Simulation summary

crystal; space group; system; functional; remark; highest-frequency Γ mode without LO–TO splitting [cm⁻¹]
Sr2AuP; Fm-3m; -; r2SCAN; without LO-TO splitting; 152
Na3PSe4; Pmn21, orthorhombic; constrained to the Ag3PSe4 lattice; HSE06; without LO-TO splitting; 473
BiSb3S4Te2; Cm; -2% uniaxial strain along [010]; r2SCAN+D3(BJ); without LO-TO splitting; 266
ordered Sn0.5Ge0.5; P-6m2, hexagonal; -; PBEsol; without LO-TO splitting; 246
Ti2AgAl3; Cmmm; -1.5% biaxial strain in the (010) plane; EAM (force field); "doubtful: it relaxed to a cell whose proportions differ from the given one's by over 8%; without LO-TO splitting"; 283
TiW2Ru; Immm; -; PBEsol; without LO-TO splitting; 287
Cd3SnS3Se; R3m; on the lattice of Pb3SnS3Se; PET-OMAD-S (machine-learned potential); "doubtful: a control may not isolate what it is meant to, or may not be quite as described; without LO-TO splitting"; 241
BeZnTe2; Pmc21, orthorhombic; -; PET-OMat-S+D3(BJ) (machine-learned potential); without LO-TO splitting; 486
W8Al3C; P422, tetragonal; -; r2SCAN; without LO-TO splitting; 581
NbZn2Ga; P4/mmm, tetragonal; -; PBEsol; without LO-TO splitting; 254
CoZn5; R32, rhombohedral; -; optB88-vdW; without LO-TO splitting; 225
rock-salt VC; Fm-3m; +3.38% shear strain between [110] and [001]; PET-OMat-S (machine-learned potential); without LO-TO splitting; 565
Ba2Pd3Ga; Pmm2; -; r2SCAN; without LO-TO splitting; 206
V2NiPd5; I4/mmm, tetragonal; -; PBEsol; without LO-TO splitting; 265
Ta3Cr; P4/mmm, tetragonal; under biaxial strain of +2% in the (100) plane, other dimensions fixed; PBEsol; without LO-TO splitting; 240
BAl2N3; Cmc21, orthorhombic; -; PBEsol; without LO-TO splitting; 908